PBEsol on r²SCAN geometries predicts that molybdenum in place of an copper atom in amorphous Cu50Ta50 (averaged over sites) (remark: not checked against measurements; a learned potential made the glass; only 1 site gave a value; sites were chosen for an easy hop of the host's atom) has an attractive interaction energy with a neighbouring Cu vacancy (negative if repulsive) of -0.11 eV.

r²SCAN ΔSCF gives F on C's site next to Ti on Si's site in 4H-SiC in P63mc (4H polytype, charge -1, on the C site with 4 Si at 1.89 Å and the Si site with 4 C at 1.89 to 1.90 Å, atom: Ti with 3 C at 2.00 to 2.13 Å and 1 F at 2.04 Å, part of the defect) (remark: such values missed their lab check, which had only other elements) an initial-state Ti 2p binding-energy shift with respect to the Ti_Si defect with charge 0 of -0.61 eV.

rev-vdW-DF2 gives the reaction 3/2 [RhCl(CO)2]2(g) + 11/2 SiH4(g) → Rh3Si4(s) + 3/2 SiCl2(g) + 6 CO(g) + 11 H2(g) (remark: this method missed its lab check, putting depositions too far uphill) an electronic reaction energy ΔEr of -0.96 eV.

RPBE//rev-vdW-DF2 gives the reaction Rh(acac)3* → Rh(CH3C(O)CHC(CH2)O)(acac)2* + H* on Rh(211) precovered with 4.5 Si per nm² (1.78 nm² cell, acac: acetylacetonate) (remark: the reactant is unbound in this method, so this means little) an activation energy from the adsorbed reactant of 0.64 eV.

r²SCAN+rVV10 gives the reaction O(surface) + 2 HBr(g) → 2 Br(surface) + H2O(g) on m-WO3(001), clean before modification, with 0.9 O nm⁻² converted to 2 Br each (cell area 1.08 nm²) (remark: not checked against measurements) a coverage-averaged reaction energy, 0 → this coverage of -0.55 eV.

ωB97X-D3(BJ) predicts that gaseous W(vtms)(CO)4⁺ (doublet, rearranged, cation of: tetracarbonyl(vinyltrimethylsilane)tungsten) has an energy of zero-point vibrations of 5.178 eV.

B3LYP-D4/C-PCM predicts that the first saddle point for Ta-N bond cleavage in TaO(OH)2-NHTaO(OH)2, a cluster model of an oxidised tantalum nitride surface, by HF in water (3 further explicit waters, etchant at 1 mol/L, a path on which the metal first binds the new group; at this point: Ta-F forms and H transfer) has a Ta–N_LG distance (LG: leaving group) of 2.254 Å, an imaginary frequency magnitude of 82 cm⁻¹ and an angle between the forming bond and the leaving-group bond of 94 degrees.

binary-encounter-Bethe (BEB) theory on Hartree-Fock orbitals with an ωB97M-V threshold predicts that gaseous BMe3(PMe3) (name: trimethyl(trimethylphosphine)boron) (remark: not checked against measurements) has an electron energy at the ionization cross section maximum of 72 eV.

r²SCAN+rVV10 on rev-vdW-DF2 geometries gives an ordered monolayer of the sulfonic acid C12H26O3S (R-SO3H → RSO3* + H*, R = dodecyl, H* on a surface anion) on pristine MgO(100) (2-molecule cell, 4.55 molecules/nm²) (remark: not checked against measurements) a reaction energy per molecule relative to the uncoated surface and gas-phase molecules (negative = favorable) of -3.21 eV.

rev-vdW-DF2//r²SCAN+rVV10 predicts that a neutral Sc atom on In's site in clean InN(10-10) surface (surface supercell of 1.61 nm²) (remark: r2SCAN+rVV10 missed its lab check) has a ΔE_seg from layer 6 to the surface layer, negative when the atom prefers the surface layer of 0.08 eV, a total-energy difference E_2nd layer − E_6th layer of -0.15 eV, a segregation energy, 6th atomic layer → 3rd atomic layer (negative = favourable) of 0.05 eV and a segregation energy from layer 6 to layer 4, negative if favorable of 0.02 eV.

r²SCAN+rVV10 predicts that an unsupported 4-cation-layer slab model of the rutile (P42/mnm) TiO2 (110) surface (p(2×1), both faces with 1 O replaced by 2 Cl apiece, per 38 Å² cell) (remark: not checked against measurements) has a surface energy σ (mean of both faces, relative to the crystal and free HCl and H2O at 0 K) of 0.5 J/m2, a surface reaction energy for HCl on the bare film, per O swapped for 2 Cl with H2O eliminated (negative if downhill) of -0.897 eV, an absolute vacuum-level difference between the two surfaces of 0.00 eV and a change in ionization potential relative to the bare film (from the bulk VBM, averaged over both surfaces) of 0.65 eV.

LDA gives sphalerite-type AlN with B and Y occupying 8.33% and 8.33% of the cation sublattice, respectively (stress-free, Al40B4Y4N48 SQS supercell, one configuration) (remark: not checked against measurements) an energy difference from the wurtzite phase, E − E_wurtzite of 46.3 meV per formula unit.